Mo3Sr2O8 (C2/m) was studied in DFT-r2SCAN, where its mean distance from the Mo site to its 6 nearest neighbours equals 2.047 Å.